IrCoGe4 (P4/mmm)
functional: DFT (r2SCAN)
density of states N(E) averaged over approximately EF ± 0.2 eV: 0.380 states/eV per atom

ordered ScVGe0.5Si0.5 (P4mm), hafnium dopant on a scandium site (5-fold site), 12.5% Hf doping
functional: DFT (r2SCAN)
density of states N(E) averaged over approximately EF ± 0.4 eV: 0.626 states/eV per atom
spin polarization ratio near the Fermi energy: -0.78 %
net spin magnetisation per cell: 4.661 Bohr magnetons
largest atomic spin magnetic moment: 0.295 Bohr magnetons

NiSiO3 (C2/c), (001) surface, 4.9 Å film
functional: DFT (r2SCAN)
remark: doubtful: the cells may differ in a second way, such as a distortion that only some of them made, so their differences needn't come from the stated change
valence band maximum below the vacuum level: 6.0 eV

Ga3PAsSb (Pmn21), Be substituting for Ga (next to 1 As, 2 P and 1 Sb), 1 in 12
functional: DFT (r2SCAN)
a: 3.967 Å
lattice parameter b: 12.16 Å
lattice constant c: 5.746 Å
average of the 4 shortest interatomic distances from the doping site: 2.317 Å
relative variation of the volume per atom: -2.538 %

PtNi3GeSi3 (R3), Sb substituting for Ge, 1 in 4
functional: hybrid DFT (HSE06)
remark: doubtful: the average over energy may be far from the value at the Fermi level itself, and can even change the other way
density of states N(E) averaged over approximately EF ± 0.4 eV: 0.215 states/eV per atom

Ir2ZnGa (P4/mmm), neutral iridium antisite on the zinc site, 32 atoms per supercell, pure elements as reference
functional: hybrid DFT (HSE06)
remark: doubtful: it includes the strain energy of another functional's geometry
defect formation energy: 2.0 eV

HfAgCuIn (1 1 0) (F-43m), film thickness 6.9 Å
functional: DFT (r2SCAN)
density of states N(E) averaged over approximately EF ± 0.2 eV: 0.669 states/eV per atom

SrPtPd2As (C2/m), yttrium dopant on a strontium site, 1 out of 6
functional: DFT (r2SCAN)
a: 8.348 Å
lattice parameter b: 8.345 Å
lattice constant c: 5.568 Å
average of the 16 shortest interatomic distances from the doping site: 3.290 Å
relative variation of the volume per atom: -0.966 %

HgBi2 (11-20) (P-3m1), film thickness 9.0 Å
functional: DFT-LDA
valence band maximum below the vacuum level: 4.5 eV

RhGa4Al (I4/mcm), silicon dopant on an aluminum site, 1 out of 4
functional: DFT (PBEsol)
substitution energy E_sub: 0.3 eV

YPtAu2 (I-4m2), neutral yttrium antisite on the gold site (site 2 of 2), 36 atoms per supercell, pure elements as reference
functional: r2SCAN-L
remark: doubtful: it includes the strain energy of another functional's geometry
defect formation energy: 0.0 eV

TaMo4S10 (Cm), neutral S vacancy (site 5 of 10), 30-atom cell
functional: GFN1-xTB (tight binding)
density of states N(E) averaged over approximately EF ± 0.4 eV: 0.404 states/eV per atom

SnGeSi4 (Pm), gallium dopant on a silicon site (site 4 of 8), 1 out of 16
functional: DFT (r2SCAN)
a: 6.898 Å
lattice parameter b: 3.984 Å
lattice constant c: 9.959 Å
average of the 4 shortest interatomic distances from the doping site: 2.461 Å
relative variation of the volume per atom: 0.153 %

PbGe2Br6 (C2/m), sheet, 3 layers
functional: r2SCAN+rVV10
valence band maximum below the vacuum level: 6.7 eV

Ba2Ni3PdP8 (P-4m2)
functional: HISS+SOC
calculated band gap: 0.0 eV

YGe3 (Cmcm), (100) surface, 4.0 Å film
functional: DFT (PBEsol)
E_surf: 1.1 J/m^2